Computed values

[r²SCAN with HSE06 band edges] monoclinic hafnium oxide in P2_1/c, Ti(i): (0/1+) defect level above the top of the valence band = 4.73 eV, (0/1+) defect level below the bottom of the conduction band = 0.95 eV
[r²SCAN+rVV10] La10Si8O3(10-10) on SiO2(100) [I-42d] (remark: this method failed a lab check: work of separation): work of separation = 1.28 J/m2